Li2TaNbO6 [R-3], (11-20) face, 7.7 Å film by HSE06@PBE → E_vac − E_CBM 3.3 eV